{"compound": "trigonal Al2Co3Fe", "space_group": "P-3m1", "method": "DFT (PBE)", "remark": "doubtful", "ΔE_mix vs. Pm-3m CoAl and Pm-3m CoFe [meV per atom]": -5.928}